Simulation summary

When the (001) surface plane of zinc selenate (ZnSeO$_4$) (space group P2/c, monoclinic) (film 9.6 angstroms in thickness) is calculated with DFT-PBE (remark: doubtful: the cells may differ in a second way, such as a distortion that only some of them made, so their differences needn't come from the stated change), the specific surface energy is -0.80 J m-2.
When Sr2RuPbO6 (space group C2/m) is calculated with MACE-MPA-0 (machine-learned potential), the ΔH$_f$ is -1.86 eV per atom.
When substitutional lutetium on the strontium site in tausonite (strontium titanate) (12.5% Lu doping) is calculated with DFT-PBE, the unit-cell parameter a is 3.927 angstrom, the average of the 12 shortest interatomic distances from the doping site is 2.692 angstrom and the change in cell volume per atom is -0.732 %.
We ran PET-OMat-S+D3(BJ) (machine-learned potential) on Bi$_2$InSbTe$_3$Se$_3$ (space group Cm, monoclinic) and found that its ΔH$_f$ is -0.29 eV per atom.
When the (010) surface of MnP-type PdSi (space group Pnma) (6.9 Å film) is calculated with revPBE, the computed band gap is 0.00 eV. As measured, bulk PdSi (B31, Pnma) has a band gap of 0 eV (a metal, no gap).
When a neutral cadmium monovacancy in a sheet of Cd$_2$HgCl$_6$ (supercell size: 27 atoms) is calculated with HSE06@PBE, the electron affinity (EA) is 7.92 eV.
We ran MACE-MPA-0 (machine-learned potential) on TlGa$_3$Al$_4$ (space group R$\bar{3}$m, rhombohedral) and found that its volume per atom is 19.1 A^3/atom.
When Ta$_3$V$_3$B$_4$ (space group P2/m, monoclinic) is calculated with DFT-PBEsol, the N(E) within ~0.4 eV of E$_F$ is 0.363 states/eV per atom, the shear modulus (VRH average) is 195.8 GPa, the Hill-averaged Young's modulus is 472.6 GPa and the isotropic Poisson ratio (VRH) is 0.207.